DFT-r2SCAN predicts that the Nb4GeSe8 (001) surface in F-43m (film thickness 10.4 Å) has a mean nearest-neighbour distance of 2.473 Å, a slab thickness between the outermost nuclei of 8.302 Å and a minimum distance between any two atoms of 2.431 Å.
DFT-r2SCAN predicts that a (110) slab of barium palladium germanide (Ba3Pd2Ge4) in C2/m (film thickness 15.9 Å) has a mean nearest-neighbour distance of 2.747 Å, a slab thickness between the outermost nuclei of 14.67 Å and a minimum distance between any two atoms of 2.421 Å.